Calculated properties

Formula & Space group & Method & Remark & Result \\
\hline
RbTlBeF$_4$ & #11 & r2SCAN & - & average QTAIM atomic volume of Rb 25.1 Å3; average QTAIM atomic volume of Tl 31.2 Å3; average QTAIM atomic volume of Be 1.3 Å3; average QTAIM atomic volume of F 16.5 Å3 \\
Co$_3$OF$_5$ & #31 & r2SCAN+U shifted to the HSE06 gap & - & calculated absorption edge offset above E$_g$ 0.01 eV; energy at which direct absorption first reaches 10 per micrometre 2.94 eV; absorption coefficient at 589 nm from direct transitions 0.00 per μm; photovoltaic efficiency limit of a 0.5 μm film from direct optical transitions 8.9 % \\
Ca$_2$Ni$_2$Zn$_{15}$ & #166 & r2SCAN & - & Ca-3d N(E$_F$) per eV per Ca atom 0.54; Ni-3d N(E$_F$) per eV per Ni atom 0.56; Zn-3d N(E$_F$) per eV per Zn atom 0.007 \\
SrAl$_4$Te$_7$ & #31 & r2SCAN+rVV10 & - & 11 component of the elastic stiffness tensor in Voigt notation 36.5 GPa; 12 component of the elastic stiffness tensor in Voigt notation 12.5 GPa; 13 component of the elastic stiffness tensor in Voigt notation 5.9 GPa; 22 component of the elastic stiffness tensor in Voigt notation 44.5 GPa; 23 component of the elastic stiffness tensor in Voigt notation 2.8 GPa; 33 component of the elastic stiffness tensor in Voigt notation 39.8 GPa \\
Y$_3$Mg$_2$Ir$_2$PdZn & #38 & r2SCAN & - & density of states at the Fermi level with spin-orbit coupling 0.60 per eV per atom \\
C$_{13}$H$_{17}$NO$_2$Se & #2 & r2SCAN+rVV10 & - & number of 2p electrons per nitrogen atom in filled states 3.4; occupied N 2p band centre relative to the VBM -6.33 eV; number of 4p electrons per selenium atom in filled states 4.4; occupied Se 4p band centre relative to the VBM -1.09 eV \\
NdZnSbO & #129 & r2SCAN & - & average QTAIM atomic volume of Nd 18.7 Å3; average QTAIM atomic volume of Zn 15.7 Å3; average QTAIM atomic volume of Sb 35.1 Å3; average QTAIM atomic volume of O 13.8 Å3 \\
La$_2$Te$_3$ & #122 & r2SCAN+rVV10 & - & mean Bader effective charge Q$_B$ of La 1.70 e; mean Bader effective charge Q$_B$ of Te -1.14 e \\
Ba(OH)$_2$·H$_2$O & #26 & r2SCAN+rVV10 & - & hole effective mass along the c axis 1.3 m_e; hole effective mass along a 1.9 m_e \\
TlHgAlF6 & Imma & r2SCAN shifted to the HSE06 gap & - & n$_a$(589 nm) 1.69; refractive index at 589 nm for light polarized along b 1.69; n$_c$(589 nm) 1.68 \\
Ag8Se6S & Pm-3 & r2SCAN+rVV10 shifted to the HSE06 gap & - & long-wavelength refractive index 3.20; optical dielectric constant 10.2; refractive index at a wavelength of 589 nm 2.42; energy at which direct absorption first reaches 1 per micrometre 0.80 eV; calculated absorption edge offset above E$_g$ 0.00 eV; energy at which direct absorption first reaches 10 per micrometre 1.21 eV \\
C₅H₁₁CoNO₇S & P2₁ & r2SCAN+rVV10 & - & 44 component of the elastic stiffness tensor in Voigt notation 19.5 GPa; 55 component of the elastic stiffness tensor in Voigt notation 5.5 GPa; 66 component of the elastic stiffness tensor in Voigt notation 11.6 GPa; 15 component of the elastic stiffness tensor in Voigt notation -3.6 GPa; 25 component of the elastic stiffness tensor in Voigt notation -0.8 GPa; 35 component of the elastic stiffness tensor in Voigt notation -1.9 GPa \\
Fe$_2$SnI$_8$ & #12 & r2SCAN+U+rVV10 & - & mean Bader effective charge Q$_B$ of Fe 1.13 e; mean Bader effective charge Q$_B$ of Sn 0.99 e; mean Bader effective charge Q$_B$ of I -0.41 e \\
K3Pu3SnS8 & R-3m & r2SCAN+rVV10 & - & transport spin polarization P$_t$ -50 % \\
BaEu$_2$V$_2$O$_8$ & #166 & r2SCAN & - & volume 14.2 Å³ per atom \\
YNi$_4$In & #216 & r2SCAN & - & volume-normalized absorption cross section of a small nanosphere in water (400–700 nm) 21 μm²/μm³; volume-normalized absorption cross section of a small nanosphere in water (700–1350 nm) 4.3 μm²/μm³ \\
YAgP2S6 & P-31c & r2SCAN+rVV10 & - & electric field gradient V$_{zz}$ at Ag -2.31 ×10²¹ V/m²; asymmetry parameter of the electric field gradient at Ag 0.00; electric field gradient V$_{zz}$ at Y -2.68 ×10²¹ V/m²; asymmetry parameter of the electric field gradient at Y 0.00; electric field gradient V$_{zz}$ at P -0.64 ×10²¹ V/m²; asymmetry parameter of the electric field gradient at P 0.00 \\
Pt$_6$Cu$_5$Si & #65 & r2SCAN & metallic, and in good metals electrons carry most of the heat & ratio of bulk modulus to shear modulus 3.36; longitudinal sound velocity v$_L$ 4.41 km/s; transverse sound velocity 2.04 km/s; average speed of sound 2.30 km/s; Debye temperature T$_D$ 288 K; minimum lattice thermal conductivity 0.84 W/m-K \\
Y7Ir2S2 & Imm2 & r2SCAN & - & (ρλ)_max (worst transport axis) 134 ×10⁻¹⁶ Ω m² \\
Pu$_2$Cl$_8$F & #2 & r2SCAN+rVV10 & - & mean Bader effective charge Q$_B$ of Pu 2.34 e; mean Bader effective charge Q$_B$ of Cl -0.49 e; mean Bader effective charge Q$_B$ of F -0.74 e \\
TiV$_2$Pt & #131 & r2SCAN & - & absolute value of the nuclear quadrupole coupling constant of vanadium 1.71 MHz; highest pure quadrupole resonance frequency of vanadium 0.362 MHz \\
Tl$_2$AlCr$_2$Te$_6$ & #12 & r2SCAN+rVV10 & - & mean Bader effective charge Q$_B$ of Tl 0.47 e; mean Bader effective charge Q$_B$ of Al 1.94 e; mean Bader effective charge Q$_B$ of Cr 1.01 e; mean Bader effective charge Q$_B$ of Te -0.82 e \\
Sc2ZrPt & Cmcm & r2SCAN & - & bulk modulus under hydrostatic loading 75.9 GPa \\
EuGe & #63 & r2SCAN & - & interband contribution to ε$_2$ at 3 eV 12; interband contribution to ε$_2$ at 5 eV 7.9 \\